Computed values

Q: What does r²SCAN+rVV10 give for the reaction Si-H* + Cu(hfac)(vtms) → Si-Cu(vtms)* + Hhfac (ligand exchange on a hydrogen-ended surface; vtms = vinyltrimethylsilane) on Si(100)-(2×1), with one H on each dimer atom (1.18 nm² cell)?
A: The zero-point vibrational energy (ZPVE) correction to the adsorption energy prior to reaction is -0.01 eV and the change in zero-point energy from isolated reactants to isolated products is 0.08 eV.